O vacancy near the a-Al2O3/SnO(001) interface, 2.6 Å from interface 2 in a-Al2O3, coordinated by 3 Al / HSE06+D3(BJ) (remark: one site in one model; one charge is only metastable; this method missed its lab check) / Et − Ev (+1/0), SnO -0.24 eV / energy from the +1/0 defect transition level up to the SnO CBM 0.49 eV / trap energy ET − EV for the +1/0 transition, with respect to the a-Al2O3 valence band 3.12 eV / E_CBM(a-Al2O3) − ε(+1/0) 2.32 eV